Computed values

NbTaSi(110) surface [Fmmm], 6.6 Å film | HSE06 (remark: doubtful: it includes the strain energy of another functional's geometry) | specific surface energy 2.68 J/m2
Ga5IrSc3(10-10) surface [P-62m], 11.4 Å film | HSE06 (remark: doubtful: it includes the strain energy of another functional's geometry) | specific surface energy 1.63 J/m2
MnBaPF(100) surface [P4/nmm], 7.9 Å film | r2SCAN+rVV10 | specific surface energy 0.92 J/m2
Al4NiYGe2(11-20) surface [R-3m], 10.2 Å film | BEEF-vdW (remark: doubtful: it includes the strain energy of another functional's geometry) | specific surface energy 1.29 J/m2
TaMo3 [P4/nmm], (100) surface, 9.5 Å film | PET-OMAD-S (machine-learned potential) | specific surface energy 3.57 J/m2
CoY6Br10(010) surface [P-1], 8.0 Å film | PET-OMat-S (machine-learned potential) | specific surface energy 0.06 J/m2
GaCsP(100) surface [Immm], 5.8 Å film | PBEsol | specific surface energy 0.69 J/m2
Heusler SnPd2Hf(110) surface, 9.2 Å film | r2SCAN | specific surface energy 1.38 J/m2
InMg2SrGe(100) surface [I4mm], 6.8 Å film | HSE06 (remark: doubtful: it includes the strain energy of another functional's geometry) | specific surface energy 0.87 J/m2
ZnYMgCa(110) surface [P4mm], 10.1 Å film | LDA (remark: doubtful: it includes the strain energy of another functional's geometry) | specific surface energy 0.88 J/m2
PdAu2Zn2 [R-3m], (0001) surface, 9.5 Å film | r2SCAN | specific surface energy 0.99 J/m2
HgCdS2(100) surface [Pna2_1], 14.3 Å film | Stillinger-Weber (force field) | specific surface energy 0.68 J/m2
Al5Pd2Ba(010) surface [Immm], 18.3 Å film | r2SCAN | specific surface energy 1.15 J/m2
copper aluminum diselenide(11-20) surface [R3m], 7.9 Å film | r2SCAN+rVV10 | specific surface energy 0.41 J/m2
Ba3GeO [Pnma], (100) surface, 7.5 Å film | r2SCAN | specific surface energy 0.41 J/m2
FeFr3F6(110) surface [Fm-3m], 13.5 Å film | r2SCAN | specific surface energy 0.21 J/m2